Within PET-OMat-S (machine-learned potential), Ca2PdNiZn (Imm2) (remark: without LO-TO splitting) is found to have a highest-frequency Γ mode without LO–TO splitting of 206 cm^-1. Ag2HgSnS4 (I-42m) was studied in r²SCAN (remark: without LO-TO splitting), where its highest-frequency Γ mode without LO–TO splitting equals 335 cm^-1. Within GGA-PBEsol, NaTlO2 (R3m) (remark: without LO-TO splitting) is found to have a highest-frequency Γ mode without LO–TO splitting of 424 cm^-1. Rb2Li2ThO4 (C2/m) was studied in SevenNet-l3i5 (machine-learned potential) (remark: without LO-TO splitting), where its highest-frequency Γ mode without LO–TO splitting equals 545 cm^-1. Ba2MgTe2F2 (P-4m2) was studied in GGA-PBEsol (remark: without LO-TO splitting), where its highest-frequency Γ mode without LO–TO splitting equals 306 cm^-1. Within PET-OMat-S (machine-learned potential), MgV2Rh3 (P4/mmm) (remark: without LO-TO splitting) is found to have a highest-frequency Γ mode without LO–TO splitting of 283 cm^-1. Mg2CdHgTe4 (I-4) was studied in SevenNet-0 (machine-learned potential) (remark: without LO-TO splitting), where its highest-frequency Γ mode without LO–TO splitting equals 240 cm^-1. AgCu2PS4 (I-42m) was studied in r²SCAN (remark: without LO-TO splitting), where its highest-frequency Γ mode without LO–TO splitting equals 476 cm^-1. Within r²SCAN, Mg2HfO4 (C2/m) (-2.25% biaxial (100) strain at constant perpendicular cell length) (remark: without LO-TO splitting) is found to have a highest-frequency Γ mode without LO–TO splitting of 776 cm^-1. Within GGA-PBEsol, Sc3NiCu2 (Cmmm) (at 4 GPa) (remark: without LO-TO splitting) is found to have a highest-frequency Γ mode without LO–TO splitting of 253 cm^-1. Pb5Se4Te (R-3m) (+2% biaxial (0001) strain at constant perpendicular cell length) was studied in r²SCAN (remark: without LO-TO splitting), where its highest-frequency Γ mode without LO–TO splitting equals 139 cm^-1. Within r²SCAN, Ga2AlBSb4 (P3m1) (under biaxial strain of -2% in the (0001) plane) (remark: without LO-TO splitting) is found to have a highest-frequency Γ mode without LO–TO splitting of 535 cm^-1.